Simulation summary

Calculations on a Co atom occupying a Hf lattice site (Co_{Hf}) in monoclinic hafnium dioxide (No. 14) (M_tot = 2 μ_B at q = +1, M_tot = 3 μ_B at q = 0, metastable state at q = 0) with HISS (remark: the same atoms are lower as another defect; the spin is unsure; a lower electronic state was found; the host also self-traps holes; such barriers missed their lab check, and real ones can be far lower) yield a hole capture barrier Eb (classical, CCD, initial charge state q = 0) of 0.01 eV and a Marcus barrier for hole capture in charge state 0 of 0.02 eV. With HISS, we obtain for interstitial Rh (Rh_{i}) in 4H-carborundum (No. 186) (total magnetic moment 0 μB for q = +3 and 1 μB for q = +2) (remark: such barriers missed their lab check, and real ones can be far lower) a hole capture barrier Eb (classical, CCD, initial charge state q = +2) of 0.04 eV and a Marcus barrier for hole capture in charge state +2 of 0.05 eV. Calculations on the vacancy–H complex (V_{Ga}–H_{i}) in hexagonal gallium mononitride (total magnetic moment 1 μB for q = -1 and 0 μB for q = -2) with DD-r2SCAN (remark: from an extrapolated curve; such barriers missed their lab check, and real ones can be far lower) yield a hole capture barrier Eb (classical, CCD, initial charge state q = -2) of 1.15 eV. With HISS, we obtain for Ni on Ga's site in beta-Ga2O3 (C2/m) (on the Ga site with 6 O neighbours at a mean 2.00 Å, net spin 1 μB at charge 0 and 2 μB at charge -1) (remark: a lower electronic state was found; such barriers missed their lab check, and real ones can be far lower) a classical barrier for electron capture at charge state 0 (configuration-coordinate diagram) of 0.72 eV and a Marcus electron-capture barrier, q = 0 of 0.81 eV. With DFT-r2SCAN, we obtain for interstitial H in diamond cubic Si (Fd-3m) (net spin 1 μB at charge 0 and 0 μB at charge -1, in a metastable form at charge 0) (remark: one charge is never the lowest (negative U); such barriers missed their lab check, and real ones can be far lower) a classical barrier for electron capture at charge state 0 (configuration-coordinate diagram) of 0.31 eV, a Marcus electron-capture barrier, q = 0 of 0.25 eV and a Marcus barrier for hole capture in charge state -1 of 0.05 eV. Calculations on a Re atom occupying a Si lattice site (Re_{Si}) in beta-trisilicon tetranitride (total magnetic moment 1 μB for q = +2 and 2 μB for q = +1) with DFT-r2SCAN (remark: such barriers missed their lab check, and real ones can be far lower) yield a hole capture barrier Eb (classical, CCD, initial charge state q = +1) of 0.05 eV and a Marcus barrier for hole capture in charge state +1 of 0.05 eV. With DFT-HSE06, we obtain for a Ge atom occupying a Si lattice site (Ge_{Si}) in α-quartz silicon(IV) oxide (total magnetic moment 0 μB for q = 0 and 1 μB for q = -1) (remark: the same atoms are lower as another defect; one vibration describes it poorly; from an extrapolated curve; such barriers missed their lab check, and real ones can be far lower) a classical barrier for electron capture at charge state 0 (configuration-coordinate diagram) of 0.42 eV, a Marcus electron-capture barrier, q = 0 of 0.37 eV and a Marcus barrier for hole capture in charge state -1 of 2.17 eV. With DFT-HSE06, we obtain for the Ga–vacancy complex (Ga_{Zn}–V_{O}) in indium gallium zinc oxide (InGaZnO4) (No. 10) (ordered cations, at the O site with nearest neighbours 3 In + 1 Zn (d_avg = 2.12 Å), spin moment 0 μB in the +3 charge state and 1 μB in the +2 charge state) (remark: one charge is never the lowest (negative U); the pair isn't bound at some charges; from an extrapolated curve; such barriers missed their lab check, and real ones can be far lower) a classical barrier for electron capture at charge state +3 (configuration-coordinate diagram) of 0.01 eV, a Marcus electron-capture barrier, q = +3 of 0.02 eV and a Marcus barrier for hole capture in charge state +2 of 0.70 eV.